* the aqueous cleavage of the Si-Si bond of SiF3-SiH2PH2 (a cluster model of phosphorus-doped silicon) by HF2⁻, 3 further explicit waters, etchant at 1 mol/L, associative path: ωB97M-V/SMD//B3LYP-D4 (remark: this method missed its lab check; in ωB97M-V/SMD it lies below a neighboring minimum, so is no barrier from that side) free energy of TS4 (2 hydrogen transfers) relative to the isolated reactants at 25 °C 15.9 kJ/mol
* aqueous-phase Si–N bond cleavage by H2O, assisted by H3PO4, at the SiF2-NH linkage of the ring SiF2NH(SiH2NH)2 (cluster model of silicon nitride), 3 additional explicit H₂O, etchant at 1 mol L⁻¹, associative reaction path: PBE0-D3(BJ)/SMD//B3LYP-D4 (remark: this method missed its lab check) free energy of TS4 (2 hydrogen transfers) relative to the isolated reactants at 25 °C 19.5 kJ/mol, ΔG(INT4) vs. separated reactants (adduct, 25 °C) -35.6 kJ/mol, Gibbs energy of the fifth transition state relative to the separated reactants (Si-O breaks and 3 H transfers, 25 °C) 36.2 kJ/mol, ΔG of the fifth intermediate (adduct) vs. separated reactants at 25 °C 15.3 kJ/mol, Gibbs free energy of TS6 relative to separated reactants (H transfer, 25 °C) 18.0 kJ/mol, Gibbs free energy of intermediate 6 (adduct) relative to the separated reactants at 25 °C 4.8 kJ/mol
* the aqueous cleavage of the Si-N bond of Si(NH2)F2-N(SiH3)2 (a cluster model of silicon nitride) by two HF, 3 further explicit waters, etchant at 1 mol/L, its parts already together, associative path: PBE0-D3(BJ)/SMD//B3LYP-D4 (remark: this method missed its lab check) fourth transition-state free energy with respect to infinitely separated reactants (silicon–nitrogen bond cleavage, 25 °C) -60.8 kJ/mol, Gibbs free energy of the product complex relative to the separated reactants at 25 °C -99.7 kJ/mol
* the aqueous cleavage of the Si-Ge bond of SiF3-Ge(GeH3)3 (a cluster model of SiGe) by HF2⁻, 3 further explicit waters, etchant at 1 mol/L, associative path: PBE0-D3(BJ)/SMD//B3LYP-D4 (remark: this method missed its lab check; in ωB97M-V/SMD it lies below a neighboring minimum, so is no barrier from that side) ΔG_TS4 relative to the sum of the isolated reactants (H transfer, T = 25 °C) -13.6 kJ/mol